Compound & Functional & Remark & Result \\
\hline
single Pt adatom on Al(111) with both in-plane lattice constants reduced by 3% & r2SCAN+rVV10 & not checked against measurements & ΔE_hop, easy direction 0.115 eV; barrier for replacement of a surface-layer atom by the adatom (exchange process) 0.458 eV \\
reaction 1/2 [RhCl(CO)2]2(g) + 1/2 SiH4(g) → Rh(s) + 1/2 SiCl2(g) + 2 CO(g) + H2(g) & RPBE//rev-vdW-DF2 & this method missed its lab check, putting depositions too far uphill & Gibbs reaction energy at 200 °C, all gases at 1 bar each -0.14 eV \\